Task: estimate the HSE result for the F–H complex ($\mathrm{F_{O}}$–$\mathrm{H_{i}}$) in ordered Hf$_{0.5}$Zr$_{0.5}$O$_2$ [Pc, #7] (on the O site with 1 Hf + 2 Zr neighbours at a mean 2.11 Å, net spin 1 μB at charge +1 and 0 μB at charge 0, in a metastable form at charge +1) (remark: one charge is never the lowest (negative U); such values missed their lab check).
Answer: relaxation energy (charge +1, from the geometry of charge 0) 1.55 eV, Huang Rhys factor (charge +1, from the geometry of charge 0) 43, effective phonon energy (charge +1, along the +1/0 configuration coordinate) 32 meV, relaxation energy (charge 0, from the geometry of charge +1) 1.92 eV, Huang Rhys factor (charge 0, from the geometry of charge +1) 43 and effective phonon energy (charge 0, along the +1/0 configuration coordinate) 41 meV

Task: estimate the r2SCAN on HSE06 geometries result for interstitial Ni in α-aluminum oxide (charge +2, spin 1, about S6 symmetry, nucleus: Al with 6 O at 1.81 to 2.08 Å, 2.83 Å from the atom with the most spin, mean of 6 alike) (remark: the isotropic part lacks core polarization).
Answer: isotropic ²⁷Al hyperfine coupling a -1.13 MHz and axial ²⁷Al hyperfine coupling b (A∥ = a + 2b) 0.75 MHz